- CrSnO4F2 (C2/m): G0W0 from r2SCAN computed QP gap at the G0W0 level 4.56 eV
- PtW2N3 (No. 187), (11-20) surface plane: DFT (r2SCAN) E_surf 2.71 J m-2
- Ti2Au2C (No. 164): DFT (r2SCAN) density 11.32 g cm⁻³, E_hull (compound itself excluded from the hull) 40 meV atom⁻¹, cohesion energy 5.39 eV/atom, electronic DOS g(E_F) 0.44 per eV per atom
- Ti2ZnPb (No. 65): DFT (r2SCAN) volume per atom 20.8 Å³ per atom